Computed values

formula  space group  method  net Bader charge of selenium [e]
Li4HgAs2Se8  P-4  r2SCAN meta-GGA  -0.66